{"formula": "zincblende GeSi", "sg": "F-43m", "xc": "RPBE", "directionally averaged hole effective mass (harmonic mean) [m_0]": 0.131}
{"formula": "Al5NbTi2", "sg": "Pmm2", "xc": "GGA-PBE", "E_form [eV per atom]": -0.39}